DFT results

[HSE06 hybrid DFT] NaCaLaSb2 in P3m1: calculated minimum direct band gap = 1.99 eV
[r2SCAN meta-GGA] BaCa(CO3)2 in R-3: calculated minimum direct band gap = 5.48 eV
[HSE06 hybrid DFT] B3PS3 in C222_1: calculated minimum direct band gap = 2.08 eV
[HSE06 hybrid DFT] ordered NbBr3.5Cl0.5 in Cc: calculated minimum direct band gap = 1.31 eV